Computed values

aminated monoclinic HfO2(001), with 3.8 bridging NH2 and 3.8 bridging OH per nm², tetrakis(dimethylamido)hafnium adsorbed, 1.06 nm² cell | r2SCAN+rVV10 (remark: crowded by its periodic images; the slab has a lower form) | d(Hf_ads–O_surf), shortest 2.12 Å | d(N_ads–Hf_surf), shortest 2.39 Å | d(Hf_ads–N_surf), shortest 2.75 Å | maximum relative elongation of the molecule's Hf–N bonds on adsorption 18 % | Q_Bader(adsorbate) 0.00 e
methylated amorphous SiO2 (a model of SiOCH), with 2.8 Si-CH3 and 1.4 OH per nm², reaction PhPO3H2 → C6H6O3P* + H* (by O-H scission, opening one of the surface's Si-O bonds; PhPO3H2 = phenylphosphonic acid), 1.45 nm² cell, gas at 10 Pa | transition-state theory on r2SCAN+rVV10 (remark: this method missed its lab check on sticking probabilities; a lower path may exist; one patch of a glass that a learned potential made; the slab may have a lower form; with estimated vibrations) | log₁₀ of the Arrhenius prefactor for the surface reaction starting from the adsorbed state, in s⁻¹, at 250 °C 12.4 | log10 of the rate constant from the adsorbed state in s⁻¹ at 250 °C -4.4
bare TiN(100), reaction [C6H6N]* + WOCl4 → Cl* + [C6H6N]WOCl3 at a full inhibitor layer of aniline (bound by aniline → C6H6N* + ½ H2; 4.5 per nm²), 1.78 nm² cell | r2SCAN+rVV10 (remark: not checked against measurements; from a constrained structure, not a true saddle; the top may be a constrained point on the way into the layer) | transition-state energy relative to the separated reactants 0.55 eV
clean W(110), reaction C9H13O3Si* + H2O → SiPh(OMe)3 + OH* at a full inhibitor layer of trimethoxy(phenyl)silane (bound by SiPh(OMe)3 → SiC9H13O3* + ½ H2; 1.3 per nm²), 1.48 nm² periodic slab, gas held at 10 Pa | transition-state theory on optB88-vdW//r2SCAN+rVV10 (remark: r2SCAN+rVV10 missed its lab check on layers' densities and losses; a higher saddle may lie on the way; crowded by its periodic images; some of the layer's molecules broke further as it was packed) | decadic logarithm of the reverse reaction rate constant, k in s⁻¹, at 250 °C -0.4 | log10 of the fraction of impinging molecules that react at 250 °C -10.3